CaNi₃O₆ (No. 12) by r2SCAN meta-GGA -> atomic volume 11 Å^3/atom
AgCrO(SO₄) (No. 15) by r2SCAN+U -> maximum on-site magnetic moment 2.26 μB, magnetic polarization J 0.00 T, energy of the lowest non-ferromagnetic order relative to the ferromagnetic state -51 meV per magnetic atom
Fr₄SnBi₂Te (No. 8) by HSE06 hybrid DFT -> computed band gap 0.8 eV
VF₄ (No. 53) by r2SCAN+rVV10 -> maximum on-site magnetic moment 0.74 μB, magnetic polarization J 0.00 T, energy of the lowest non-ferromagnetic order relative to the ferromagnetic state -10 meV per magnetic atom